DFT results

At the PET-OMat-S (machine-learned potential) level, Sr2Ga3 (Fdd2, no. 43) shows a volume of 27 Å^3/atom.